Simulation summary

Crystal	System	Functional	Remark	Result
β-Si3N4(0001) slab with coverages of 6.0 nm⁻² for Si-H and 6.0 nm⁻² for NH	(cyclopentadienyl)tris(dimethylamido)hafnium adsorbed, 1.50 nm² surface unit cell	r2SCAN+rVV10	not checked against measurements	molecular adsorption energy (negative if bound) -0.77 eV
amorphous HfO2 with 6.7 OH per nm²	reaction HfCl4 → HfCl3* + Cl* at a full inhibitor layer of imidazole (bound by imidazole + OH* → C3H3N2* + H2O; 3.3 per nm²), 1.19 nm² cell	HSE06-D3(BJ)//r2SCAN+rVV10	not checked against measurements; one patch of a glass that a learned potential made	reaction energy with the products still adsorbed, referenced to the separated reactants -2.02 eV
bare (0001) face of ruthenium	reaction Al(iBu)3 → C12H26Al* + H* (by C-H scission; Al(iBu)3 = triisobutylaluminium) at a full inhibitor layer of butanethiol (bound by BuSH → C4H9S* + ½ H2; 5.7 per nm²), less one molecule per cell,, 1.57 nm² surface unit cell	rev-vdW-DF2//r2SCAN+rVV10	not checked against measurements; an unconfirmed saddle	TS energy relative to separated reactants 0.28 eV; reaction barrier from the adsorbed state 0.98 eV; inhibitor-induced shift in transition-state energy (inhibited minus uninhibited surface, each at its best site) 2.47 eV
a-SiO2 with a surface OH coverage of 4.1 per nm²	MoO2Cl2 adsorbed on a full inhibitor layer of (dimethylamino)dimethyl(3,3,3-trifluoropropyl)silane (bound by SiMe2(C2H4CF3)(NMe2) + H* → SiC5H10F3* + C2H7N; 2.1 per nm²), less one molecule per cell,, 1.45 nm² supercell, gas pressure 10 Pa	transition-state theory on ωB97M-V//r2SCAN+rVV10	not checked against measurements; one patch of a glass that a learned potential made; the slab has a lower form; with estimated vibrations	log10 of the equilibrium site occupancy (fraction of sites) by the intact molecule at 400 °C, neglecting reactions -8.8
bare TiN(100) surface	reaction [C4H9S]* + NiCp2 → C5H5* + [C4H9S]Ni(C5H5) (NiCp2 = bis(cyclopentadienyl)nickel) at a full inhibitor layer of butanethiol (bound by BuSH → C4H9S* + ½ H2; 5.6 per nm²), 1.78 nm² supercell, gas pressure 10 Pa	transition-state theory on rev-vdW-DF2//r2SCAN+rVV10	not checked against measurements; from a constrained structure, not a true saddle; the final products' energy is unknown; the reference layer relaxed to a lower form; with estimated vibrations	log10 of net reaction events per site per second at 150 °C, disregarding competing reactions -62.5; log10 of net reaction events per site per second at 250 °C, disregarding competing reactions -50.5; log10 of net reaction events per site per second at 350 °C, disregarding competing reactions -42.3
bare W(110)	reaction HfCp2Cl2 → Hf(C5H5)2Cl* + Cl* (HfCp2Cl2 = dichlorobis(cyclopentadienyl)hafnium) at a full inhibitor layer of aniline (bound by aniline → C6H6N* + ½ H2; 2.7 per nm²), 1.48 nm² cell, gas at 10 Pa	transition-state theory on r2SCAN+rVV10	not checked against measurements; from a constrained structure, not a true saddle; the product can fall back, so it assumes a further step that takes 1 s; the top may be a constrained point on the way into the layer; with estimated vibrations	log10 of net reaction events per site per second at 150 °C, disregarding competing reactions -3.3; log10 of net reaction events per site per second at 250 °C, disregarding competing reactions -5.5; log10 of net reaction events per site per second at 350 °C, disregarding competing reactions -7.0
amorphous Ta2O5 with 4.7 OH per nm², carrying the product of O-H* + Mo(C6H6)2 → O-Mo(C6H6)(C6H6·H)*	reaction Mo(C6H6)(C6H6·H)* + H2 → Mo(C6H6·H)(H2)* + C6H6 (with the co-reactant's H-H bond parted), 1.27 nm² cell, gas at 10 Pa	transition-state theory on ωB97M-V//r2SCAN+rVV10	not checked against measurements; a lower path may exist; from a constrained structure, not a true saddle; one patch of a glass that a learned potential made; the slab has a lower form; with estimated vibrations	Arrhenius activation energy referenced to the adsorbed state at 250 °C 1.02 eV; base-10 logarithm of the unimolecular rate constant from the adsorbed state in s⁻¹ at 250 °C 1.7; log10 of the reactive sticking coefficient at 250 °C -11.8
bare (111) face of platinum	reaction Ru(dmpd)2 → C14H21Ru* + H* (by C-H scission; Ru(dmpd)2 = bis(2,4-dimethylpentadienyl)ruthenium), 1.07 nm² surface unit cell	r2SCAN+rVV10	not checked against measurements; its electronic state is in doubt	reaction energy with the products still adsorbed, referenced to the separated reactants -2.48 eV
bare Cu(111)	reaction SiMe2Cl2 → SiC2H6Cl* + Cl* (SiMe2Cl2 = dichlorodimethylsilane), 0.88 nm² cell	optB88-vdW//r2SCAN+rVV10	r2SCAN+rVV10 missed its lab check on barriers	reaction barrier from the adsorbed state 0.95 eV; TS energy relative to separated reactants 0.44 eV
amorphous Al2O3 with 7.2 OH per nm²	MoO2Cl2 adsorbed on a full inhibitor layer of (dimethylamino)dimethyl(3,3,3-trifluoropropyl)silane (bound by SiMe2(C2H4CF3)(NMe2) + H* → SiC5H10F3* + C2H7N; 1.8 per nm²), 1.11 nm² cell	optB88-vdW//r2SCAN+rVV10	not checked against measurements; one patch of a glass that a learned potential made; the slab has a lower form	molecular adsorption energy (negative if bound) -0.56 eV
wurtzite CoO(0001) with 5.7 bridging OH per nm² (a model of cobalt's native oxide)	reaction O-H* + Ru(EtCp)2 → O-Ru(EtCp)* + EtCpH (Ru(EtCp)2 = bis(ethylcyclopentadienyl)ruthenium) at a full inhibitor layer of (dimethylamino)trimethylsilane (bound by SiMe3(NMe2) + H* → SiC3H9* + C2H7N; 2.8 per nm²), less one molecule per cell,, 1.40 nm² cell, gas at 10 Pa	transition-state theory on optB88-vdW//r2SCAN+rVV10	not checked against measurements; this method nearly closes the oxide's gap; with estimated vibrations	base-10 logarithm of the unimolecular rate constant from the adsorbed state in s⁻¹ at 250 °C -10.1
Si0.5Ge0.5(100), with OH on each dimer's Si and H on its Ge, on alternate sides of the row	reaction Ge-H* + RuO4 → Ge-(RuO4·H)*, 1.22 nm² cell, gas at 10 Pa	transition-state theory on r2SCAN+rVV10	this method missed its lab check on sticking probabilities; a lower, reacted state exists; its electronic state is in doubt; one random arrangement of the alloy	base-10 logarithm of the reverse rate coefficient in s⁻¹ at 250 °C -10.4; log10 of the reactive sticking coefficient at 250 °C 0.0